## 180° domain wall on (010) in polar orthorhombic (Pca21) ZrO2, +1% biaxial strain ⊥ polar axis, tetragonal motif kept, polar layers shifted half a cell
r²SCAN+rVV10 results
average zirconium bond length within a domain: 2.170 Å
average zirconium bond length at the domain wall: 2.207 Å
average Zr bond length in the activated state for wall propagation: 2.255 Å